Simulation summary

triclinic Sr₂Te₃Se (space group No. 1) was studied in r²SCAN+D3(BJ) (remark: doubtful: it includes the strain energy of another functional's geometry), where its alloy formation enthalpy from the C2/c parent compounds SrSe₂ and SrTe₂ equals 22.13 meV per atom.